| Crystal | Symmetry | Case | Functional | Remark | Δρ⊥/ρ0 (orbital, averaged over three axes, Bλ = 100 T·nm) [%] | Δρ⊥/ρ0 (orbital, averaged over three axes, Bλ = 1000 T·nm) [%] | Longitudinal orbital MR (three-axis average, field × mean free path = 100 T nm) [%] | Longitudinal orbital MR (three-axis average, field × mean free path = 1000 T nm) [%] |
|---|---|---|---|---|---|---|---|---|
| AlTi4N3 | P63/mmc | r2SCAN structure | PBEsol + Boltzmann transport with a constant mean free path | not checked against measurements | 5.1 | 130 | 1.3 | 20 |
| orthorhombic B4MgOs3 | Cmcm, #63 | DFT-r2SCAN optimised structure, a0 < c0 < b0 | r2SCAN + Boltzmann transport with a constant mean free path | not checked against measurements | 0.77 | 35 | 0.26 | 7.8 |
| tetragonal Cu2Se2Tl | I4/mmm, #139 | structure optimized with r2SCAN | r2SCAN with spin–orbit coupling + Boltzmann transport with a constant mean free path | not checked against measurements | 1.1 | 40 | 0.58 | 21 |
| Pt3Ga | I4/mcm | r2SCAN structure | r2SCAN + Boltzmann transport with a constant mean free path | not checked against measurements; the lattice has imaginary phonons at 295 K in one or more functionals | 1.4 | 32 | 0.77 | 18 |
| hexagonal HfLa3Sb5 | P6_3/mcm, #193 | structure optimized with r2SCAN | r2SCAN + Boltzmann transport with a constant mean free path | not checked against measurements; without dispersion, so weakly bound layers or chains may lie too far apart | 2.4 | 35 | 1.6 | 15 |
| orthorhombic GeHfMo | Pnma, #62 | r2SCAN-optimized geometry with lattice parameters b < a < c | LAK + Boltzmann transport with a constant mean free path | not checked against measurements | 2.8 | 75 | 1.1 | 21 |
| LuNiSi2 | Cmcm | r2SCAN structure, axes a < c < b | r2SCAN + Boltzmann transport with a constant mean free path | not checked against measurements | 1.9 | 45 | 0.86 | 16 |
| tetragonal I2La | I4/mmm, #139 | structure optimized with r2SCAN | LAK + Boltzmann transport with a constant mean free path | not checked against measurements; without dispersion, so weakly bound layers or chains may lie too far apart | 0.27 | 17 | 0.28 | 16 |
| inverse perovskite InNSc3 | - | structure optimized with r2SCAN | r2SCAN with spin–orbit coupling + Boltzmann transport with a constant mean free path | not checked against measurements | 0.18 | 9.4 | 0.022 | 0.79 |
| orthorhombic LuSn2 | Cmcm, #63 | r2SCAN-relaxed structure, c < a < b | PBEsol + Boltzmann transport with a constant mean free path | not checked against measurements | 2.1 | 49 | 1.1 | 23 |
| L10 PtZn | P4/mmm | r2SCAN structure | r2SCAN with spin–orbit coupling + Boltzmann transport with a constant mean free path | not checked against measurements | 0.32 | 16 | 0.050 | 1.6 |
| C54 TiGe2 | Fddd | r2SCAN structure, axes a < b < c | r2SCAN + Boltzmann transport with a constant mean free path | not checked against measurements | 0.73 | 27 | 0.33 | 11 |